DFT results

Compound & Symmetry & Method & Remark & Result \\
\hline
TlCu₂(SeO₃)₂ & P1̄, No. 2 & hybrid DFT (HSE06) & - & theoretical lowest direct bandgap 0.44 eV \\
Nb₈PdGe₂Sb₄ & I4̄2m, No. 121 & DFT (r2SCAN) & - & smallest germanium–germanium separation d_min 2.52 Å; NN Pd–Sb separation 2.65 Å; NN Nb–Ge separation 2.69 Å \\
Ca₄Ni₂Zn₃ & C2/m, No. 12 & DFT (r2SCAN) & - & stiffness coefficient c46 -10.7 GPa \\
Sr₂Al₇ & P3̄m1, No. 164 & DFT (r2SCAN) & - & shear modulus G 38.0 GPa; modulus of elasticity in tension 93.2 GPa; Poisson coefficient 0.23; ρ 3.07 g/cm³; bulk modulus of elasticity 56.3 GPa; universal elastic anisotropy index 0.05 \\
La₂Y₉Sc & P4/mmm, No. 123 & DFT (r2SCAN) & - & stiffness coefficient c11 54.9 GPa; stiffness coefficient c12 31.1 GPa; stiffness coefficient c13 26.9 GPa; stiffness coefficient c33 57.0 GPa; stiffness coefficient c44 35.5 GPa; stiffness coefficient c66 37.8 GPa \\
Ta2Nb10Sn3As & Pmmm & DFT (r2SCAN) & - & stiffness coefficient c11 285 GPa; stiffness coefficient c12 127 GPa; stiffness coefficient c13 114 GPa; stiffness coefficient c22 269 GPa; stiffness coefficient c23 143 GPa; stiffness coefficient c33 274 GPa \\
MgRuB & Fddd, No. 70 & DFT (r2SCAN) & - & shear modulus G 63.6 GPa; modulus of elasticity in tension 169 GPa; Poisson coefficient 0.33; ρ 5.78 g/cm³; bulk modulus of elasticity 168 GPa; universal elastic anisotropy index 0.97 \\
KNd2NbO6 & C2/m & GW (G0W0 from r²SCAN) & 4f levels left out & theoretical bandgap energy 5.71 eV \\
K₃CdMn₂F₉ & P3̄m1, No. 164 & r²SCAN+U & - & effective hole mass parallel to the ab plane 16 m0 \\
Rb₂CuPdF₆ & I4/mmm, No. 139 & r²SCAN+U & - & formation energy from the elements -2.27 eV per atom \\
La₃Cu₄Si₄ & Immm, No. 71 & DFT (r2SCAN) & - & imaginary part of the dielectric constant due to interband transitions at 0.5 eV 42; imaginary part of the dielectric constant due to interband transitions at 0.75 eV 38; imaginary part of the dielectric constant due to interband transitions at 1 eV 25; imaginary part of the dielectric constant due to interband transitions at 1.25 eV 20; imaginary part of the dielectric constant due to interband transitions at 1.5 eV 17; imaginary part of the dielectric constant due to interband transitions at 2 eV 14 \\
Sr₂Ir₃ZnGa₄ & P4̄m2, No. 115 & DFT (r2SCAN) & - & spectral reflectance R(λ) at 450 nm 56 %; spectral reflectance R(λ) at 550 nm 56 %; spectral reflectance R(λ) at 633 nm 58 %; spectral reflectance R(λ) at 650 nm 59 % \\
Zr₂InB₂ & Cmmm, No. 65 & DFT (r2SCAN) & - & imaginary part of the dielectric constant due to interband transitions at 0.5 eV 17; imaginary part of the dielectric constant due to interband transitions at 0.75 eV 19; imaginary part of the dielectric constant due to interband transitions at 1 eV 20; imaginary part of the dielectric constant due to interband transitions at 1.25 eV 20; imaginary part of the dielectric constant due to interband transitions at 1.5 eV 20; imaginary part of the dielectric constant due to interband transitions at 2 eV 24 \\
Ca₃RhZn₈ & R3m, No. 160 & DFT (r2SCAN) & - & average volume of calcium atoms by Bader partitioning 13.5 Å3; average volume of rhodium atoms by Bader partitioning 23.3 Å3; average volume of zinc atoms by Bader partitioning 18.3 Å3 \\
Ni₂CoV₃(PO₄)₆ & P1, No. 1 & r²SCAN+U & - & electron effective mass m* 32.00 m0 \\
SrMgZnAl₂ & Imm2, No. 44 & DFT (r2SCAN) & - & mean atomic volume 22.8 Å³ per atom \\
LaB₂C₂ & I4/mcm, No. 140 & DFT (r2SCAN) & - & N_5d(EF) of La in states/(eV·La atom) 0.42; N_4f(EF) of La in states/(eV·La atom) 0.075; N_2p(EF) of B in states/(eV·B atom) 0.074; N_2p(EF) of C in states/(eV·C atom) 0.041 \\
Zr₆MnSi₂ & P6̄2m, No. 189 & DFT (r2SCAN) & - & spectral reflectance R(λ) at 450 nm 49 %; spectral reflectance R(λ) at 550 nm 52 %; spectral reflectance R(λ) at 633 nm 55 %; spectral reflectance R(λ) at 650 nm 56 % \\
SnSeS & P6₃mc, No. 186 & r²SCAN+rVV10 shifted to the HSE06 gap & - & long-wavelength limit of the optical refractive index n∞ 2.83; electronic contribution to the dielectric constant 7.99; refractive index n (λ = 589 nm) 3.22; long-wavelength Δn 0.123; 589 nm birefringence 0.082; direct absorption onset at α = 1 μm⁻¹ 2.18 eV \\
Sr₂ZnFeO₆ & Fm3̄m, No. 225 & r²SCAN+U & - & volume scaling exponent of the magnetic moment 0.64; bulk modulus of elasticity 141 GPa \\
KYHgSe3 & Cmcm & r²SCAN+rVV10 & - & valence-band separation Ev1 − Ev2 0.02 eV \\
Dy2Al3Ge4 & Cmce & DFT (r2SCAN) & - & unscreened plasma energy of the conduction electrons 3.69 eV; lowest bare plasma energy over all polarisations 1.88 eV; lowest bulk plasmon energy 16.04 eV; percentage of solar radiation absorbed by an opaque slab 37 %; VLT (10 nm film) 12 %; hyperbolic window width 0.00 eV \\
Sr2MnPt3Ga4 & P-4m2 & DFT (r2SCAN) & - & mean atomic volume 19.9 Å³ per atom \\
Tl₄ZrS₄ & P1̄, No. 2 & r²SCAN+rVV10 & - & formation energy from the elements -0.95 eV per atom \\